Calculated properties

According to r2SCAN meta-GGA, Y3Mg3Pd2Ga [P-62m] has a unscreened plasma energy of free electrons of 3.79 eV, a least unscreened plasma energy over polarisations of 2.69 eV, a lowest plasmon of 12.02 eV, a plasmonic quality −ε1/ε2 at 633 nm of 0.28, a sunlight absorbed by an opaque piece of 37 % and a daylight through a 10 nm film of 26 %.
At the r2SCAN+U level, Cs2Li3FeO4 [#72] shows a volume of 15 Å³ per atom.
According to r2SCAN meta-GGA, Sc3Ni3Zn [#63] has a states at the Fermi level of 0.56 per eV per atom.
According to r2SCAN meta-GGA, NiSb2 [#58] has a bulk modulus of 96 GPa.
At the r2SCAN+U+rVV10 level, KCoFe2Cl8 [P1] shows an energy above hull of 75 meV/atom and a density of 2.68 g/cm³.
According to r2SCAN meta-GGA, CuGa5 [#140] has a mean Bader charge (Cu) of -0.31 e and a mean Bader charge (Ga) of 0.06 e.
At the r2SCAN meta-GGA level, Zr2NiAl3 [P63/mmc] shows a nearest neighbours (Ni–Al) of 2.55 Å and a nearest neighbours (Zr–Al) of 3.01 Å.
At the r2SCAN+U level, Co2O(PO4) [C2/c] shows a nearest neighbours (P–O) of 1.54 Å and a nearest neighbours (Co–O) of 1.89 Å.
At the r2SCAN meta-GGA level, MoMnIr6 [#123] shows a resistivity times mean free path along worst axis of 12.6 ×10⁻¹⁶ Ω m² and a spin polarisation of current of 10 %.
According to r2SCAN+U, SrV2F6 [#162] has a mean Bader basin volume (Sr) of 17.6 Å³, a mean Bader basin volume (V) of 10.3 Å³ and a mean Bader basin volume (F) of 15.8 Å³.
According to r2SCAN+rVV10, Rb3N2F9 [#150] has a mean Bader basin volume (Rb) of 27.6 Å³, a mean Bader basin volume (N) of 7.2 Å³ and a mean Bader basin volume (F) of 16.3 Å³.
According to HSE06 hybrid DFT, Ag2ZnF6 [#14] has a sizes of the largest moments within atomic spheres (Ag) of 0.61 μB and a sizes of the largest moments within atomic spheres (F) of 0.10 μB.